DFT results

Within r2SCAN meta-GGA, the Mössbauer signal from 99Ru nuclei in GaRu5V4 [P4/mmm] is found to have an average isomer shift relative to Ru metal of -0.05 mm/s.

Within r2SCAN meta-GGA, the 99Ru Mössbauer spectrum of W2Ru5SiB2 [P4/mbm] is found to have an average isomer shift relative to Ru metal of -0.20 mm/s.

Within r2SCAN meta-GGA, the 99Ru Mössbauer spectrum of HfRuAl [P-62m] is found to have an average isomer shift relative to Ru metal of -0.01 mm/s.

The Mössbauer signal from 99Ru nuclei in Ru3Ta2Hf [Cmmm] was studied in r2SCAN meta-GGA, where its average isomer shift relative to Ru metal equals -0.04 mm/s.